{"compound": "SrAu2SiS3Se", "space_group": "No. 1", "method": "DFT (LDA)", "directionally averaged hole effective mass (harmonic mean) [m_e]": 0.420}
{"compound": "Ta5Fe", "space_group": "No. 123", "system": "+2.4% (100) biaxial strain, out-of-plane dimension fixed", "method": "r2SCAN+rVV10", "net spin moment [μ_B/atom]": 0.10}